{"compound": "AlAu2", "system": "(001) slab, with a thickness of about 9 Å", "method": "DFT (PBEsol)", "cell parameter a [Å]": 3.323, "average nearest-neighbour interatomic distance [Å]": 2.714, "distance between the outermost atomic planes [Å]": 7.160}